Crystal; Symmetry; System; Functional; Remark; Result
Zn3MgO4; Amm2, no. 38; -2.4% biaxial strain parallel to (010); rigid-ion Morse (force field); -; "energy relative to the unstrained structure 9.807 meV atom⁻¹; average in-plane normal stress (+ tensile, − compressive) -5.434 GPa"
CuNaO; I4/mmm, no. 139; -3.6% biaxial strain parallel to (001); DFT (PBE); -; energy relative to the unstrained structure 18.05 meV atom⁻¹
brannerite-type V2ZnO6; C2/m, no. 12; ε_biax = -2.4% in the (001) plane, all other strains zero; DFT (r2SCAN); -; "energy relative to the unstrained structure 14.28 meV atom⁻¹; average in-plane normal stress (+ tensile, − compressive) -8.686 GPa"
CuAgBr2; P3m1, no. 156; +0.5% biaxial strain parallel to (0001); GFN1-xTB (tight binding); -; "energy relative to the unstrained structure 0.205 meV atom⁻¹; average in-plane normal stress (+ tensile, − compressive) 0.231 GPa"
SnSi3Ge4; P3m1, no. 156; sheared by +3% between the [0001] and [1-100] axes; PET-OMAD-S (machine-learned potential); -; "energy relative to the unstrained structure 2.100 meV atom⁻¹; shear stress component 0.974 GPa"
GeSi2N4; Pm, no. 6; -0.75% biaxial strain parallel to (100); MACE-MPA-0 (machine-learned potential); -; "energy relative to the unstrained structure 1.643 meV atom⁻¹; average in-plane normal stress (+ tensile, − compressive) -3.137 GPa"
ZnCdO2; P3m1, no. 156; +0.5% biaxial strain parallel to (0001); HSEsol; doubtful: it includes the strain energy of another functional's geometry; energy relative to the unstrained structure 3.067 meV atom⁻¹
zinc-blende HfC; F-43m; +3% uniaxial strain along [001], other dimensions held; DFT (PBEsol); -; "energy relative to the unstrained structure 7.177 meV atom⁻¹; axial stress under uniaxial loading (tensile positive) 5.417 GPa"